Calculated properties

Within r²SCAN+rVV10, tetragonal palladium indium oxide (Pd<sub>2</sub>InO<sub>4</sub>) in I4<sub>1</sub>/a, No. 88 is found to have a magnetization M of 0.00 μB per atom.
Within r2SCAN, orthorhombic Li<sub>2</sub>Al<sub>2</sub>SiO<sub>6</sub> in C222, No. 21 is found to have a magnetization M of 0.00 μB per atom.
Y2V2O7 in Fd-3m was studied in r²SCAN+rVV10, where its magnetization M equals 0.18 μB per atom.
rhombohedral calcium vanadium oxide (Ca<sub>3</sub>VO<sub>6</sub>) in R-3, No. 148 was studied in r2SCAN, where its magnetization M equals 0.10 μB per atom.
CoNb3S6 in P6322 was studied in r²SCAN+rVV10, where its magnetization M equals 0.00 μB per atom.
Within r2SCAN, NiPdGe in P4/nmm is found to have a magnetization M of 0.00 μB per atom.
Within r²SCAN+rVV10, Cu(CO3)(OH) in P63/m is found to have a magnetization M of 0.00 μB per atom.
Within r2SCAN, cubic scandium iridium germanide (Sc<sub>4</sub>Ir<sub>7</sub>Ge<sub>6</sub>) in Im-3m, No. 229 is found to have a magnetization M of 0.00 μB per atom.
Within r2SCAN, NaYMnWO6 in P21 is found to have a magnetization M of 0.00 μB per atom.
ZnFeO(PO4) in Cc was studied in r²SCAN+U, where its magnetization M equals 0.00 μB per atom.
Within r2SCAN, TiFeSb in F-43m is found to have a magnetization M of 0.33 μB per atom.
orthorhombic hafnium manganese silicide (HfMnSi) in Pnma, No. 62 was studied in r2SCAN, where its magnetization M equals 0.00 μB per atom.